DFT results

## γ-Ag$_{5}$Cd$_{8}$
r²SCAN results
E$_{form}$: -0.06 eV per atom
experiment: formation enthalpy -76.1 kJ/mol (298 K)

## Ge$_{4}$As$_{2}$Te$_{7}$ (R$\bar{3}$m)
GW (G0W0@HSE06) results
calculated bandgap: 0.31 eV

## Sc$_{5}$Co$_{4}$Ni (P4/mmm)
r²SCAN results
small-sphere absorption in water over the 400–700 nm range: 13 μm²/μm³
small-sphere absorption in water over the 700–1350 nm range: 7.7 μm²/μm³

## Ca4Cu4Si3 (Cmcm)
r²SCAN results
orbital-resolved DOS at E$_{F}$ for Ca 3d (eV⁻¹ per Ca atom): 0.35
orbital-resolved DOS at E$_{F}$ for Cu 3d (eV⁻¹ per Cu atom): 0.078
orbital-resolved DOS at E$_{F}$ for Si 3p (eV⁻¹ per Si atom): 0.28

## Cs$_{2}$Ag$_{2}$CaBr$_{6}$ (C2/m)
r2SCAN+rVV10 results
d$_{NN}$(Ag–Br): 2.56 Å
d$_{NN}$(Ca–Br): 2.85 Å
d$_{NN}$(Cs–Br): 3.63 Å

## KScF4 (C2/m)
r²SCAN results
Pugh ratio (K/G): 1.81
longitudinal elastic wave velocity (v$_{l}$): 5.01 km s⁻¹
transverse sound velocity: 2.83 km s⁻¹
average sound velocity: 3.15 km s⁻¹
T$_{Debye}$: 366 K
theoretical minimum κ$_{L}$: 0.91 W/(m K)

## La$_{6}$SiBi$_{2}$Te$_{3}$ (C2/m)
r2SCAN+rVV10 results
orbital-resolved DOS at E$_{F}$ for La 5d (eV⁻¹ per La atom): 0.59
orbital-resolved DOS at E$_{F}$ for La 4f (eV⁻¹ per La atom): 0.084
orbital-resolved DOS at E$_{F}$ for Si 3p (eV⁻¹ per Si atom): 0.088
orbital-resolved DOS at E$_{F}$ for Bi 6s (eV⁻¹ per Bi atom): 0.002
orbital-resolved DOS at E$_{F}$ for Bi 6p (eV⁻¹ per Bi atom): 0.087
orbital-resolved DOS at E$_{F}$ for Te 5s (eV⁻¹ per Te atom): 0.002

## SbPO$_{2}$Cl$_{6}$ (P2$_{1}$/c)
r2SCAN+rVV10 results
average net Bader charge per Sb atom: 2.61 e
average net Bader charge per P atom: 3.51 e
average net Bader charge per O atom: -1.47 e
average net Bader charge per Cl atom: -0.53 e

## Cs2LiTbCl6 (Fm-3m)
r2SCAN+rVV10 shifted to the HSE06 gap results
photon energy hν at the 10 per micron onset of direct absorption: 6.69 eV
linear absorption coefficient (direct transitions, 589 nm): 0.00 per μm
ideal solar cell efficiency η (thickness L = 0.5 μm, direct absorption): 0.0 %

## Na$_{2}$Tl$_{3}$InBr$_{6}$ (C2/m)
r2SCAN+rVV10 results
calculated smallest valence-to-conduction band separation at the same k-point: 2.09 eV
calculated band gap with SOC: 1.86 eV

## VRuBi (P4/nmm)
r2SCAN+rVV10 results
n(V 3d) per atom summed over filled states: 3.8
V 3d-band center vs. E$_{F}$ (occupied states): -2.31 eV
n(Ru 4d) per atom summed over filled states: 7.4
Ru 4d-band center vs. E$_{F}$ (occupied states): -3.05 eV
n(Bi 6s) per atom summed over filled states: 1.8
Bi 6s-band center vs. E$_{F}$ (occupied states): -11.31 eV

## CuAuSb$_{3}$ (P$\bar{6}$c2), 121Sb Mössbauer spectrum
r²SCAN results
isomer shift at Sb nuclei (InSb standard): -3.19 mm/s
Mössbauer quadrupole coupling of antimony: 4.62 mm/s
Sb-site V$_{zz}$: -10.5 ×10²¹ V/m²
EFG asymmetry (Sb): 0.07